rev-vdW-DF2 run on SiO2(101) (α-cristobalite, 4.9 single silanols/nm²), band of the O-H stretch of hydrogen-bonded OH bonded to Si (one mode per cell) at the reacting site before the step O-HfCl3* + MeNH2 → O-HfCl2(NHMe)* + HCl (earlier: HfCl4 binds at O-H and loses Cl as HCl), lateral cell size 1.6 nm² (remark: not checked against measurements) finished: surface-normal component of the infrared intensity per cell = 120 km/mol